Simulation summary

Crystal	Symmetry	System	Functional	Remark	Result
monoclinic HfO2 (-111) surface after fluorination (18.3 × 10¹⁴ F atoms/cm²)	-	F atom (bonded to Xe) of intact adsorbed XeF2, adsorbed at a surface density of 0.76 × 10¹⁴ per cm²	r2SCAN on r2SCAN+rVV10 geometries	the surface is metastable, as it has a lower form; a bond of the surface opens; less sure, as electrons probably drifted into a level that the hole pulls down	final-state Bader charge of F, including the core-hole charge 0.06 e; increase in the adsorbate's Bader electron population with the core hole (an overestimate of the charge transfer) 0.29
Co on Ru(0001)-supported pseudomorphic bilayer Ni (one adatom)	-	-	DFT (PBEsol)	not checked against measurements; it may sink or react before it hops; it's partly embedded in the top layer; the added element's arrangement is assumed	adatom migration barrier for hopping in the most favourable direction 0.210 eV
surface obtained from bare amorphous Al2O3 by removing 2.7 O per nm² and filling the vacated sites with S	-	reaction O(surface) + H2S(g) → S(surface) + H2O(g), 1.11 nm^2 surface supercell	HSE06//r2SCAN+rVV10	not checked against measurements; a rebuilt layer, which a real surface needn't reach; one patch of a glass that a learned potential made	mean ΔE_rxn from zero up to this coverage 0.24 eV; mean ΔE_rxn from 0.9 nm⁻² up to this coverage 0.32 eV
α-cristobalite SiO2(101) surface with 4.9 single silanols/nm²	-	etch step (*O)SiF3 + HF(g) + MeOH(g) → *OH + CH3OH(g) + SiF4(g) (HF breaking the last Si-O back bond, with MeOH as the proton's relay; once the site has reacted with 2 HF), supercell cross-section 1.63 nm²	HSE06-D3(BJ)//r2SCAN+rVV10 with a ωB97M-V cluster correction	r2SCAN+rVV10 missed its lab check on barriers; the saddle may be that of another motion	activation energy from the adsorbed state 0.55 eV; TS energy relative to isolated reactants -0.64 eV; backward barrier from the surface-bound products 0.48 eV; overall energy barrier (largest increase from any state to a subsequent one, including desorption) 1.18 eV
(0001) face of 4H-SiC with one hydrogen atom bonded to every surface silicon atom	-	etch step (*C)3SiH + H2O2(g) → (*C)2SiH(OH) + *C(OH) (H2O2 breaking the Si-C back bond), supercell cross-section 0.98 nm²	rev-vdW-DF2//r2SCAN+rVV10	not checked against measurements; on the hexagonally stacked one of this polytype's two terraces	E_ads of the reactant (negative if bound) -0.16 eV
zincblende ZnS	F-43m, #216	Zn vacancy complexed with a H interstitial defect, charge state -1, C_3v symmetry	RPBE at r2SCAN's lattice	-	H–S bond length at the defect (64-site supercell, single k-point) 1.367 Å
acid hydrolysis of the Sn–O bond in the SnO cluster model Sn(OH)-OSnOH by aqueous H3O⁺	-	3 additional explicit water molecules, 1 M etchant, hydrolysis	PBE0-D3(BJ)/SMD//B3LYP-D4	this method missed its lab check; includes the metal's uptake of water; the metal may hold too few waters; forms with a further bridge, which can be much lower, were left out	ΔG(separated reactants → reactant complex) at 25 °C -107.7 kJ/mol; Gibbs free energy of the product complex relative to the separated reactants at 25 °C -94.4 kJ/mol
gas-phase dissociative electron attachment e⁻ + SiMe3(hfac) → SiMe2(hfac)⁻ + CH3	-	hfac: hexafluoroacetylacetonato	r2SCAN-D4//ωB97X-D3(BJ)	not checked against measurements	thermochemical onset at 0 K -0.41 eV
HfZrO4	Cmmm	La on Zr's site	HSE06 hybrid DFT	-	distance of the La atom from the lattice site, charge +1 0.45 Å
monoclinic InGaZnO4	P2/m, #10	Hf incorporated on the In sublattice complexed with a F interstitial defect, cation-ordered structure, In site coordinated by 6 O, average distance 2.19 Å, total magnetic moment 1 μB for q = +1 and 0 μB for q = 0, metastable configuration for q = 0	HISS	from an extrapolated curve; such barriers missed their lab check, and real ones can be far lower	classical barrier for hole capture at charge state 0 (configuration-coordinate diagram) 0.01 eV
hydroxylated (-111) surface of monoclinic ZrO2 with 4.5 bridging OH groups per nm²	-	Zr atom (in C4H11N2Zr; bonded to 2 N and C, and to 2 O of the surface) of the adsorbed product of the step O-Zr(NMe2)3* → O-Zr(NMe2)(NMeCH2)* + HNMe2 (earlier: Zr(NMe2)4 binds at O-H and loses NMe2 as HNMe2), adsorbed at a surface density of 0.75 × 10¹⁴ per cm²	PBEsol ΔSCF on r2SCAN+rVV10 geometries	its lab check passed, but had no case like this; the product may have lower forms; less sure for a transition metal in a compound	Zr 3d5/2 chemical shift referenced to the substrate's own Zr 3d5/2 line -1.01 eV
ZrC	Fm-3m	Re on Zr's site, rich limits set by the pure elements or spontaneous vacancies, ignoring other compounds	PBEsol on r2SCAN geometries	not checked against measurements	Re impurity formation energy in the Zr-rich limit, referenced to bulk Re 2.04 eV; Re impurity formation energy in the C-rich limit, referenced to bulk Re 1.07 eV
Si(100)-(2×1) with every dimer capped by one OH and one H, the OH groups aligned on one side of the row	-	C atom (in a molecule with no bond to the surface; bonded to 3 H and Si; one of 3 alike) of intact adsorbed SiMe3(OEt), adsorbed at a surface density of 0.85 × 10¹⁴ per cm²	PBEsol ΔSCF on r2SCAN+rVV10 geometries	its lab check passed, but had no case like this; the surface is metastable, as it has a lower form	C 1s binding energy (referenced to the vacuum level of the adsorbate-free surface, calibrated to one measured line) 289.53 eV
α-Ge	-	Na substitutional, q = -3, off-site relaxation to a geometry resembling Na_i + neighboring vacancy, w/o free-carrier scattering	PBEsol (partly with r2SCAN force constants) + T-matrix and Boltzmann transport	the same calculation in r2SCAN missed its lab check on dopants that give free carriers; from a small supercell, whose images affect the defect strongly; the host's gap nearly or wholly closes in this functional; rough, as an atom is too loosely held to be harmonic; sensitive to a small gap between the defect's levels	lattice thermal conductivity (LTC) with 1 × 10^17 defects/cm^3 at T = 300 K 49.7 W m-1 K-1; lattice thermal conductivity at 300 K for a defect concentration of 1 × 10¹⁸ cm⁻³ 48.1 W m-1 K-1; phonon thermal conductivity at 300 K and a defect density of 1 × 10¹⁹ cm⁻³ 38.9 W m-1 K-1; κL at 300 K with 1 × 10²⁰ defects/cm³ 19.6 W m-1 K-1
amorphous phase of In-Ga-Zn-O with 2:1:3 cation stoichiometry	-	O atom (neighbours Ga at 1.89 Å (which has 4 O), In at 2.16 Å (4 O), In at 2.19 Å (5 O), In at 2.44 Å (5 O); 2.53 Å from the defect) at an O vacancy holding one H (charge +1; as H on metal; the missing O was bonded to 3 In; nearest metals In at 2.1 Å, In at 2.2 Å, In at 2.6 Å, Ga at 2.7 Å and Ga at 3.2 Å)	LAK ΔSCF on r2SCAN geometries	not checked against measurements; a learned potential made the glass; without the cell's charged background, about 0.2 eV higher per unit of positive charge	O 1s XPS binding energy shift vs. the mean over O atoms in the defect-free film 0.22 eV
wurtzite AlN	P63mc	Ge on Al's site next to S on N's site, charge -2	r2SCAN meta-GGA	-	net Bader charge of one nitrogen atom located 2.5 Å from the centre of the defect -2.23 e; net Bader charge of one aluminum atom located 2.7 Å from the centre of the defect 2.38 e; net Bader charge of one nitrogen atom located 2.8 Å from the centre of the defect -2.32 e; net Bader charge of one nitrogen atom located 2.9 Å from the centre of the defect -2.36 e; net Bader charge of one aluminum atom located 2.9 Å from the centre of the defect 2.40 e; avg. Bader charge (2 Al sites, 3.0 Å from defect center) 2.39 e
breaking of the Si-N bond by HF2⁻(aq) in SiN_x modeled as the cluster Si(OH)3-NH2	-	no extra explicit H2O, [etchant] = 1 M, associative mechanism	DLPNO-CCSD(T)/CBS//B3LYP-D4 plus ωB97M-V/SMD solvation	this method missed its lab check; with so few waters the barrier may be far off; ωB97M-V's Si-N barriers are far below those from measured etch rates	Δ‡G at 25 °C (greatest increase from the reactants or any preceding local minimum) 44.2 kJ/mol; common logarithm of the transition-state theory (TST) rate per bond per second in 1 molar etchant at 25 °C 5.0
Cl/Si0.5Ge0.5(100)-(2×1) with two Cl per dimer, one on each atom	-	C atom (in C2H6, which has no bond to the surface; bonded to 3 H and C; one of 2 alike) of reacted InMe3 (split into CH3ClIn (with Cl from the slab, on Si) and C2H6 (with no bond to the surface)), adsorbed at a surface density of 0.82 × 10¹⁴ per cm²	PBEsol ΔSCF on r2SCAN+rVV10 geometries	not checked against measurements; one random arrangement of the alloy; other products may be lower	ΔBE(C 1s) vs. C bonded to 3 H and In in InMe3(g) 0.20 eV